First-principles data

According to DFT-PBEsol, vanadium substituting for Mn in MgMnAu2 (space group P4/mmm, no. 123) (on 1 of 8 sublattice sites) has a spin polarization near EF of -6.76 % and a largest single-site spin moment (m_max) of 3.925 μB.
At the WC level, NbRuCoAg (space group Pmmm, no. 47) (remark: doubtful: the average over energy may be far from the value at the Fermi level itself, and can even change the other way) shows a spin polarization near EF of -42.07 %.
According to DFT-r2SCAN, Hf5MnFe4 (space group P4/mmm, no. 123) (remark: doubtful) has a spin polarization near EF of -49.65 % and a largest single-site spin moment (m_max) of 0.992 μB.
At the DFT-PBEsol level, a (100) slab of YFe2BSi (space group I4mm, no. 107) (film thickness 3.7 Å) (remark: doubtful) shows a spin polarization near EF of -13.28 %.
According to TM, a Mn_Ir center in Ca5Ir3O12 (space group P-62m, no. 189) (on 1 of 6 sublattice sites) has a spin polarization near EF of 14.41 %, a net spin magnetic moment per cell of 1.037 μB and a largest single-site spin moment (m_max) of 2.780 μB.
According to r²SCAN+D3(BJ)-ATM, a neutral Ba vacancy (site 1 of 2) in Ba3ScTi2O9 (space group P-3m1) (30-atom cell) (remark: doubtful) has a spin polarization near EF of -52.78 % and a net spin magnetic moment per cell of 3.999 μB.
At the DFT-PBEsol level, an O_i× center in Pb2FeNbO6 (space group Amm2, no. 38) (30 atoms/cell) (remark: not the ground state; doubtful) shows a spin polarization near EF of -16.98 % and a net spin magnetic moment per cell of 12.08 μB.
According to DFT-r2SCAN, a (001) slab of YTiF6 (space group Fm-3m, no. 225) (film thickness 12.4 Å) has a spin polarization near EF of 100 % and a largest single-site spin moment (m_max) of 0.878 μB.
According to DFT-r2SCAN, a Gd_V center in body-centered cubic V (on 1 of 32 sublattice sites) (remark: doubtful) has a spin polarization near EF of -3.04 %, a net spin magnetic moment per cell of 9.88 μB and a largest single-site spin moment (m_max) of 7.332 μB.
According to DFT-r2SCAN, a (110) slab of MnAuCuAl (space group F-43m, no. 216) (film thickness 6.5 Å) (remark: doubtful) has a spin polarization near EF of -18.49 %.
According to vdW-DF-C09, a (100) film of TiCo2Al (about 9 Å thick (on the ordered crystal's own axes), with Ni for the outermost Al) has a spin polarization near EF of -31.85 % and a largest single-site spin moment (m_max) of 1.042 μB.
According to DFT-r2SCAN, a Mg_Ni center in NiAl2O4 spinel (on 1 of 4 sublattice sites) has a spin polarization near EF of -100 %, a net spin magnetic moment per cell of 6 μB and a largest single-site spin moment (m_max) of 1.678 μB.
At the r²SCAN+D3(BJ) level, Ir substituting for Al in CuAl2O4 (space group Fd-3m) (6.25% Ir) shows a spin polarization near EF of -91.31 %, a net spin magnetic moment per cell of 8 μB and a largest single-site spin moment (m_max) of 0.648 μB.
At the DFT-r2SCAN level, a (10-11) slab of Co2Al3 (space group R-3m, no. 166) (film thickness 4.7 Å) (remark: doubtful) shows a spin polarization near EF of -0.10 %.
At the DFT-r2SCAN level, As substituting for N (3-fold site) in FeN4 (space group P-1) (1 in 28) (remark: doubtful: two programs disagree under PBEsol) shows a spin polarization near EF of 7.42 % and a net spin magnetic moment per cell of 0.174 μB.
At the DFT-PBEsol level, a Fe_Cu center in tetragonal SrCuO2 (on 1 of 8 sublattice sites) shows a spin polarization near EF of -6.84 %, a net spin magnetic moment per cell of 3.466 μB and a largest single-site spin moment (m_max) of 2.547 μB.